First-principles data

At the HSE06 on r2SCAN geometries level, a Ga atom (neighbours O at 1.85, 1.86 and 1.88 Å; H at 1.69 and 1.76 Å; nearest metal Ga at 2.86 Å; 1.64 Å from the defect) at an O vacancy holding two H (charge 0; as two H on metals; the missing O was bonded to 3 Ga; nearest metals Ga at 1.6 Å, Ga at 2.0 Å, Ga at 2.1 Å, Ga at 3.5 Å and Ga at 3.5 Å) in amorphous Ga-Zn oxide (Ga:Zn = 5:1) (remark: such values missed their lab check; a learned potential made the glass) shows a ⁷¹Ga C_Q of -11.6 MHz and a quadrupolar asymmetry of 0.56.
According to HSE06 on r2SCAN geometries, a Ga atom (neighbours O at 1.81, 1.81 and 1.91 Å; H at 1.60 Å; nearest metal Zn at 2.72 Å; 1.6 Å from the defect) at an O vacancy holding two H (charge 0; as two H on metals; the missing O was bonded to 1 In, 2 Ga and 1 Zn; nearest metals Ga at 1.8 Å, Ga at 2.1 Å, In at 2.1 Å, Zn at 2.6 Å and Zn at 3.6 Å) in amorphous multicomponent oxide with In, Ga and Zn cations in a mole ratio of 1:2:1 (remark: such values missed their lab check; a learned potential made the glass; the sign means little, as η is near 1) has a ⁷¹Ga C_Q of -20.5 MHz and a quadrupolar asymmetry of 0.92.
According to DFT-r2SCAN, a Ga atom (bonded to 5 O; 3.64 Å from the defect) at interstitial H (charge +1; as a hydroxyl; nearest metals Ga at 2.6 Å, In at 2.6 Å, Zn at 2.6 Å, Zn at 2.9 Å and Ga at 3.2 Å) in amorphous InGaZnO4 (remark: such values missed their lab check; a learned potential made the glass; includes a lasting rearrangement of the glass) has a ⁷¹Ga C_Q of 18.0 MHz and a quadrupolar asymmetry of 0.30.
According to r2SCAN with semicore states, a Ga atom (bonded to 4 O at 1.81 to 1.99 Å) in amorphous Ga-Zn mixed oxide with a molar Ga-to-Zn ratio of 1:2 (defect-free, melt-quenched sample 2) (remark: such values missed their lab check; a learned potential made the glass) has a ⁷¹Ga C_Q of 29.9 MHz.
According to DFT-r2SCAN, a Ga atom (bonded to 3 O; to 4 O without the defect; 2.52 Å from the defect) at an O vacancy (charge +2; the missing O was bonded to 2 Ga and 2 Zn; nearest metals Ga at 2.5 Å, Zn at 2.6 Å, Zn at 3.0 Å, Ga at 3.1 Å and Zn at 3.1 Å) in amorphous Ga-Zn mixed oxide with a molar Ga-to-Zn ratio of 1:1 (remark: such values missed their lab check; a learned potential made the glass) has a ⁷¹Ga C_Q of 61.3 MHz and a quadrupolar asymmetry of 0.46.
At the LAK on r2SCAN geometries level, a Ga atom (bonded to 4 O; 3.02 Å from the defect) at interstitial H (charge +1; as a hydroxyl; nearest metals In at 2.4 Å, Ga at 2.5 Å, In at 2.6 Å, Ga at 3.0 Å and Ga at 3.4 Å) in amorphous In-Ga mixed oxide with a molar In-to-Ga ratio of 1:5 (remark: such values missed their lab check; a learned potential made the glass) shows a ⁷¹Ga C_Q of 23.0 MHz.
According to DFT-r2SCAN, a Ga atom (with a share of the trapped electrons; neighbours O at 1.86, 1.94 and 1.95 Å; nearest metal Ga at 2.53 Å; 1.42 Å from the defect) at an O vacancy holding one H (charge -1; as H on metal; the missing O was bonded to 3 Ga; nearest metals Ga at 1.4 Å, Ga at 1.6 Å, Ga at 2.2 Å, Ga at 3.4 Å and Zn at 3.4 Å) in amorphous Ga-Zn oxide (Ga:Zn = 2:1) (remark: such values missed their lab check; a learned potential made the glass; metals trap two of the electrons, and in HSE06 such forms are almost never as stable as charge +1) has a ⁷¹Ga C_Q of -23.9 MHz and a quadrupolar asymmetry of 0.60.
At the LAK on r2SCAN geometries level, a Ga atom (bonded to 4 O at 1.81 to 1.90 Å) in amorphous multicomponent oxide with In, Ga and Zn cations in a mole ratio of 2:2:1 (defect-free, melt-quenched sample 2) (remark: such values missed their lab check; a learned potential made the glass) shows a ⁷¹Ga C_Q of 21.1 MHz.
At the LAK on r2SCAN geometries level, a Ga atom (bonded to 4 O at 1.86 to 1.88 Å) in amorphous Ga2O3 (defect-free, melt-quenched sample 2) (remark: such values missed their lab check; a learned potential made the glass) shows a ⁷¹Ga C_Q of 5.3 MHz.
According to DFT-r2SCAN, a Ga atom (bonded to 5 O at 1.82 to 2.15 Å) in amorphous multicomponent oxide with In, Ga and Zn cations in a mole ratio of 2:1:3 (defect-free, melt-quenched sample 2) (remark: such values missed their lab check; a learned potential made the glass) has a ⁷¹Ga C_Q of -30.3 MHz and a quadrupolar asymmetry of 0.35.
According to LAK on r2SCAN geometries, a Ga atom (bonded to 4 O; 3.76 Å from the defect) at an O vacancy holding one H (charge -1; as H on metal; the missing O was bonded to 2 Ga and 1 Zn; nearest metals Ga at 1.8 Å, Zn at 2.0 Å, Ga at 2.4 Å, Zn at 2.5 Å and Zn at 3.1 Å) in amorphous multicomponent oxide with In, Ga and Zn cations in a mole ratio of 1:3:6 (remark: such values missed their lab check; a learned potential made the glass; it may ionize in a larger cell; metals trap two of the electrons, and in HSE06 such forms are almost never as stable as charge +1) has a ⁷¹Ga C_Q of -29.8 MHz.
At the LAK on r2SCAN geometries level, a Ga atom (bonded to 4 O; 3.42 Å from the defect) at an O vacancy (charge +2; the missing O was bonded to 2 In and 2 Zn; nearest metals Zn at 2.0 Å, In at 2.4 Å, In at 2.4 Å, Zn at 3.0 Å and Ga at 3.4 Å) in amorphous multicomponent oxide with In, Ga and Zn cations in a mole ratio of 1:1:2 (remark: such values missed their lab check; a learned potential made the glass; includes a lasting rearrangement of the glass) shows a ⁷¹Ga C_Q of -12.2 MHz.
According to LAK on r2SCAN geometries, a Ga atom (bonded to 4 O at 1.81 to 1.91 Å) in amorphous multicomponent oxide with In, Ga and Zn cations in a mole ratio of 1:3:2 (defect-free, melt-quenched sample 3) (remark: such values missed their lab check; a learned potential made the glass) has a ⁷¹Ga C_Q of 17.9 MHz.
At the LAK on r2SCAN geometries level, a Ga atom (bonded to 4 O; 3.64 Å from the defect) at an O vacancy holding one H (charge -1; as H on metal; the missing O was bonded to 3 In; nearest metals In at 2.1 Å, In at 2.1 Å, In at 3.1 Å, In at 3.6 Å and Ga at 3.7 Å) in amorphous In-Ga-Zn oxide (In:Ga:Zn = 10:1:1) (remark: such values missed their lab check; a learned potential made the glass; it may ionize in a larger cell; metals trap two of the electrons, and in HSE06 such forms are almost never as stable as charge +1; includes a lasting rearrangement of the glass; the sign means little, as η is near 1) shows a ⁷¹Ga C_Q of -5.6 MHz.
According to LAK on r2SCAN geometries, a Ga atom (bonded to 4 O; 2.03 Å from the defect) at an O vacancy (charge 0; the missing O was bonded to 1 In, 2 Ga and 1 Zn; nearest metals In at 1.7 Å, Ga at 2.0 Å, Zn at 2.1 Å, Ga at 2.2 Å and In at 3.7 Å) in amorphous In-Ga-Zn oxide (In:Ga:Zn = 3:1:2) (remark: such values missed their lab check; a learned potential made the glass; it may ionize in a larger cell) has a ⁷¹Ga C_Q of 25.5 MHz.
At the DFT-r2SCAN level, a Ga atom (bonded to 4 O; 3.04 Å from the defect) at an O vacancy (charge +2; the missing O was bonded to 1 In, 2 Ga and 1 Zn; nearest metals Ga at 2.1 Å, Ga at 2.2 Å, In at 2.7 Å, Ga at 3.0 Å and Zn at 3.1 Å) in amorphous multicomponent oxide with In, Ga and Zn cations in a mole ratio of 2:1:1 (remark: such values missed their lab check; a learned potential made the glass; includes a lasting rearrangement of the glass) shows a ⁷¹Ga C_Q of 22.3 MHz and a quadrupolar asymmetry of 0.21.
At the HSE06 on r2SCAN geometries level, a Ga atom (bonded to 4 O; 3.01 Å from the defect) at an O vacancy holding two H (charge +2; as one H on metal and a hydroxyl; the missing O was bonded to 2 In, 1 Ga and 1 Zn; nearest metals Ga at 1.8 Å, In at 2.2 Å, Zn at 2.5 Å, In at 2.5 Å and In at 3.6 Å) in amorphous multicomponent oxide with In, Ga and Zn cations in a mole ratio of 2:3:1 (remark: such values missed their lab check; a learned potential made the glass; the sign means little, as η is near 1) shows a ⁷¹Ga C_Q of 11.1 MHz.
According to DFT-r2SCAN, a Ga atom (bonded to 4 O at 1.82 to 1.87 Å) (the 3rd highest in coupling of 3 such) in amorphous multicomponent oxide with In, Ga and Zn cations in a mole ratio of 1:1:4 (defect-free, melt-quenched sample 2) (remark: such values missed their lab check; a learned potential made the glass) has a ⁷¹Ga C_Q of 10.0 MHz and a quadrupolar asymmetry of 0.14.
According to DFT-r2SCAN, a Ga atom (neighbours O at 1.86, 1.89 and 1.90 Å; H at 1.53 Å; nearest metal In at 2.96 Å; 1.53 Å from the defect) at an O vacancy holding two H (charge 0; as two H on metals; the missing O was bonded to 3 In and 1 Ga; nearest metals Ga at 1.9 Å, In at 2.3 Å, In at 2.6 Å, In at 2.6 Å and Ga at 3.3 Å) in amorphous multicomponent oxide with In, Ga and Zn cations in a mole ratio of 2:1:2 (remark: such values missed their lab check; a learned potential made the glass) has a ⁷¹Ga C_Q of -24.5 MHz and a quadrupolar asymmetry of 0.26.